Mo2TaNb3Al2C6 (Pm) by PBEsol → formation energy -0.24 eV/atom